Calculated properties

Compound	Space group	Functional	Magnetic moment [μB/atom]
Li2FeN2	Ibam	r²SCAN	0.00
NaCdF3	Pnma	r²SCAN	0.00
Li4ZrO4	Cmcm	r²SCAN	0.00
La5SbSe4	I4/mmm	r2SCAN+rVV10	0.00
Cu5LuS4	P2/c	GGA-PBE	0.00
Br2In2SnTe	Cmmm	r2SCAN+rVV10	0.00
Cr2F5KO	P4/mmm	GGA-PBE	0.00
CdCl2O5V2	P2_1/m	r2SCAN+rVV10	0.00